Calculated properties

Li(100)/HfW2(100) stack, coincidence cell 4
functional: r2SCAN+rVV10
work of separation: 2.56 J/m²
shortest distance across: 2.73 Å
contact potential: -1.18 eV

HoTl(110)/Ni2B(211) stack
functional: r2SCAN+rVV10
work of separation: 3.34 J/m²
shortest distance across: 2.51 Å
contact potential: -1.45 eV